Calculated properties

Formula, Symmetry, System, Functional, Remark, Result
KAlTe2, I4/mcm, -, BEEF-vdW, -, volume 34.1 Å³/atom
diantimony pentaselenide (Sb₂Se₅), No. 43, -, optB88-vdW, doubtful: it includes the strain energy of another functional's geometry, energy of formation -0.01 eV/atom
NaAg₂ScCl₆, No. 146, -, r2SCAN+SOC, doubtful, mean electron mass 3.01 m_e
SrCuO2, Cmcm, -3% biaxial strain in the (010) plane, HSE06, -, "energy relative to the unstrained cell 13.38 meV/atom; mean in-plane stress, positive in tension -5.328 GPa"
Mg3Sc2Rh, P4/mmm, -, LDA, -, volume 19.8 Å³/atom
Heusler MnRh₂Sn, -, -, optB86b-vdW, -, calculated band gap 0.00 eV
ordered TiPtS₃Te₀.₅Se₀.₅, No. 8, -, rVV10, -, lowest optical phonon at the zone centre (negative if imaginary) 79.21 cm⁻¹
Sr6ZrO8, Fm-3m, +4.5% uniaxial strain along [111], HSE06+BSE, -, refractive index at 589 nm with excitons 1.975